Calculated properties

According to DFT (PBEsol), Ti3MoSi4 [Pmmm] has a DOS within ~0.2 eV of E<sub>F</sub> of 0.605 states/eV per atom. At the PBEsol+U+SOC level, Eu<sub>2</sub>CuH<sub>6</sub> [P-3m1] shows a DOS within ~0.2 eV of E<sub>F</sub> of 0.221 states/eV per atom, a maximum local spin moment of 6.624 Bohr magnetons and a maximum magnitude of the site-projected orbital moment of 0.093 Bohr magnetons. At the AM05 level, WPt<sub>2</sub>Co [Cmcm] shows a DOS within ~0.2 eV of E<sub>F</sub> of 0.921 states/eV per atom, a spin polarisation in the vicinity of the Fermi level of -28.15 % and a maximum local spin moment of 0.356 Bohr magnetons. At the DFT (r2SCAN) level, Mn<sub>5</sub>Ga<sub>2</sub>C<sub>3</sub> [R-3m] (in the Ti<sub>5</sub>Ga<sub>2</sub>C<sub>3</sub> lattice) shows a DOS within ~0.2 eV of E<sub>F</sub> of 0.450 states/eV per atom, a spin polarisation in the vicinity of the Fermi level of 10.06 % and a maximum local spin moment of 3.046 Bohr magnetons. At the rev-vdW-DF2 level, HfZrSnTe6 [#156] (biaxially strained by +1.6% in the (11-20) plane, cell otherwise fixed) shows a DOS within ~0.2 eV of E<sub>F</sub> of 0.332 states/eV per atom, an E<sub>strain</sub> of 2.794 meV per atom and a ⟨σ<sub>∥</sub>⟩ (tension positive) of 0.898 GPa. At the MS1 level, Fe<sub>5</sub>Pb [P4/mmm] shows a DOS within ~0.2 eV of E<sub>F</sub> of 0.722 states/eV per atom, a spin polarisation in the vicinity of the Fermi level of -51.51 % and a maximum local spin moment of 2.738 Bohr magnetons. According to DFT (LDA), Hf4MnFe3 [P4/mmm] has a DOS within ~0.2 eV of E<sub>F</sub> of 0.660 states/eV per atom and a maximum local spin moment of 0.001 Bohr magnetons. According to DFT (PBEsol), cubic Nb<sub>3</sub>Sn has a DOS within ~0.2 eV of E<sub>F</sub> of 1.488 states/eV per atom. According to DFT (LDA), La<sub>2</sub>FeTe [R-3m] has a DOS within ~0.2 eV of E<sub>F</sub> of 1.793 states/eV per atom, a mean Fermi speed of 1.787 10⁵ m/s, a spin polarisation in the vicinity of the Fermi level of -59.13 % and a maximum local spin moment of 1.824 Bohr magnetons. According to DFT (r2SCAN), CoIr<sub>2</sub>Pd<sub>3</sub> [R32] has a DOS within ~0.2 eV of E<sub>F</sub> of 1.146 states/eV per atom, a spin polarisation in the vicinity of the Fermi level of -4.05 % and a maximum local spin moment of 2.164 Bohr magnetons. At the TM level, rock salt TiC [Fm-3m] (+0.5% strain applied along the [110] axis) shows a DOS within ~0.2 eV of E<sub>F</sub> of 0.144 states/eV per atom, an E<sub>strain</sub> of 0.310 meV per atom and a σ (uniaxial, tension positive) of 2.196 GPa. According to BLYP, Nb8Cu [I4/mmm] has a DOS within ~0.2 eV of E<sub>F</sub> of 1.059 states/eV per atom. At the hybrid DFT (HSE06) level, CaAuGa<sub>6</sub> [P4/mmm] (at a pressure of 5 GPa) shows a DOS within ~0.2 eV of E<sub>F</sub> of 0.194 states/eV per atom. At the r²SCAN+D3(BJ) level, Hf<sub>6</sub>SnBi<sub>2</sub> [P-62m] shows a DOS within ~0.2 eV of E<sub>F</sub> of 0.361 states/eV per atom. At the DFT (LDA) level, RuCo<sub>5</sub> [Cmmm] shows a DOS within ~0.2 eV of E<sub>F</sub> of 1.832 states/eV per atom, a spin polarisation in the vicinity of the Fermi level of -10.75 % and a maximum local spin moment of 1.285 Bohr magnetons. According to DFT (PBEsol), 211 MAX phase V<sub>2</sub>AlC (ε<sub>biax</sub> = +1.5% in the (10-10) plane) has a DOS within ~0.2 eV of E<sub>F</sub> of 0.574 states/eV per atom, an E<sub>strain</sub> of 6.261 meV per atom and a ⟨σ<sub>∥</sub>⟩ (tension positive) of 5.743 GPa. At the DFT (LDA) level, CuSnBi [R-3m] (at 1.5 GPa) (remark: doubtful) shows a DOS within ~0.2 eV of E<sub>F</sub> of 0.361 states/eV per atom. At the GFN1-xTB (tight binding) level, NbS [Fm-3m] shows a DOS within ~0.2 eV of E<sub>F</sub> of 4.353 states/eV per atom and a mean Fermi speed of 1.004 10⁵ m/s. At the revTPSS level, VHf<sub>2</sub>TaSi<sub>4</sub> [Pmmm] shows a DOS within ~0.2 eV of E<sub>F</sub> of 0.500 states/eV per atom. According to DFT (r2SCAN), CaCoGe [P4/nmm] (at a pressure of 6 GPa) has a DOS within ~0.2 eV of E<sub>F</sub> of 0.566 states/eV per atom. According to rMS-RPBEl, Ti<sub>2</sub>CrMo [P4/mmm] (in the V<sub>2</sub>CrMo lattice) has a DOS within ~0.2 eV of E<sub>F</sub> of 1.047 states/eV per atom, a mean Fermi speed of 4.158 10⁵ m/s, a spin polarisation in the vicinity of the Fermi level of -26.23 % and a maximum local spin moment of 1.939 Bohr magnetons. At the PBEsol+U+SOC level, SmIr<sub>3</sub>B [Pm-3m] (ε<sub>biax</sub> = -1.5% in the (001) plane) shows a DOS within ~0.2 eV of E<sub>F</sub> of 0.506 states/eV per atom, a maximum local spin moment of 4.919 Bohr magnetons and a maximum magnitude of the site-projected orbital moment of 1.943 Bohr magnetons. According to DFT (PBEsol), Mo<sub>4</sub>W<sub>5</sub> [C2/m] (ε<sub>biax</sub> = -3% in the (001) plane) has a DOS within ~0.2 eV of E<sub>F</sub> of 0.535 states/eV per atom, an E<sub>strain</sub> of 52.22 meV per atom and a ⟨σ<sub>∥</sub>⟩ (tension positive) of -18.34 GPa. At the HSEsol level, Ag<sub>2</sub>In<sub>2</sub>GaSn<sub>3</sub> [C222] ((100) biaxial strain, ε<sub>∥</sub> = +2%, ε<sub>⊥</sub> = 0) (remark: doubtful: it relaxed to a cell whose proportions differ from the given one's by over 8%) shows a DOS within ~0.2 eV of E<sub>F</sub> of 0.336 states/eV per atom, an E<sub>strain</sub> of 6.773 meV per atom and a ⟨σ<sub>∥</sub>⟩ (tension positive) of 2.346 GPa. At the DFT (PBEsol) level, NaSnSb [P6<sub>3</sub>mc] (in the NaGeSb lattice) shows a DOS within ~0.2 eV of E<sub>F</sub> of 0.108 states/eV per atom. At the DFT (r2SCAN) level, TaZr<sub>4</sub>W<sub>5</sub> [P4/mmm] shows a DOS within ~0.2 eV of E<sub>F</sub> of 1.347 states/eV per atom, a modulus of rigidity (Hill average) of 42.08 GPa, a Hill Young's modulus E<sub>H</sub> of 117.1 GPa, an elastic stiffness c11 of 232.0 GPa, an elastic stiffness c12 of 169.0 GPa and an elastic stiffness c13 of 147.1 GPa. At the DFT (r2SCAN) level, MnNi<sub>5</sub> [Cmmm] shows a DOS within ~0.2 eV of E<sub>F</sub> of 0.630 states/eV per atom, a spin polarisation in the vicinity of the Fermi level of -55.59 % and a maximum local spin moment of 3.544 Bohr magnetons. At the DFT (LDA) level, TiMoCo<sub>6</sub> [P-6m2] (at a pressure of 4 GPa) shows a DOS within ~0.2 eV of E<sub>F</sub> of 0.931 states/eV per atom. At the DFT (r2SCAN) level, Sc2NiGaO6 [R3] shows a DOS within ~0.2 eV of E<sub>F</sub> of 0.310 states/eV per atom, a spin polarisation in the vicinity of the Fermi level of 100 % and a maximum local spin moment of 0.982 Bohr magnetons. At the DFT (PBEsol) level, PtTaF<sub>6</sub> [Fm-3m] shows a DOS within ~0.2 eV of E<sub>F</sub> of 0.930 states/eV per atom. According to DFT (PBEsol), Nb<sub>4</sub>W<sub>5</sub>Mo [P4/mmm] (-0.8% strain applied along the [100] axis) has a DOS within ~0.2 eV of E<sub>F</sub> of 0.489 states/eV per atom, an E<sub>strain</sub> of 1.300 meV per atom and a σ (uniaxial, tension positive) of -2.851 GPa. At the DFT (LDA) level, Mo<sub>2</sub>PtS<sub>6</sub> [P-3m1] shows a DOS within ~0.2 eV of E<sub>F</sub> of 0.276 states/eV per atom.